Compound & Space group & Theory & Volume [Å³ per atom] \\
\hline
CeCl6Pu & P-6, hexagonal & r²SCAN+U & 26.0 \\
Al3Hf3Pd2Pt & P-6, hexagonal & r2SCAN & 17.3 \\